[DD-r2SCANH with spin-orbit coupling] orthorhombic MgCd₂Se₃ [Cmc2₁]: lowest direct band-to-band transition energy minus band gap in DD-r2SCANH = 0.00 eV
[DD-r2SCANH with spin-orbit coupling] monoclinic CuIn₂AsS₂ [Cm]: lowest direct band-to-band transition energy minus band gap in DD-r2SCANH = 0.00 eV
[DD-r2SCANH with spin-orbit coupling] trigonal LiScTeSe [P3m1]: lowest direct band-to-band transition energy minus band gap in DD-r2SCANH = 0.45 eV
[DD-r2SCANH with spin-orbit coupling] half-Heusler ZrPdSn: lowest direct band-to-band transition energy minus band gap in DD-r2SCANH = 0.69 eV
[DD-r2SCANH with spin-orbit coupling] trigonal AuScSeS [P3m1]: lowest direct band-to-band transition energy minus band gap in DD-r2SCANH = 0.13 eV
[DD-r2SCANH with spin-orbit coupling] NaInSi2O6 [C2/c]: lowest direct band-to-band transition energy minus band gap in DD-r2SCANH = 0.14 eV
[DD-r2SCANH with spin-orbit coupling] monoclinic Cu₂C₆N₅H₄Br [Cc]: lowest direct band-to-band transition energy minus band gap in DD-r2SCANH = 0.17 eV
[DD-r2SCANH with spin-orbit coupling] triclinic Hf₃SnO₈ [P1]: lowest direct band-to-band transition energy minus band gap in DD-r2SCANH = 0.03 eV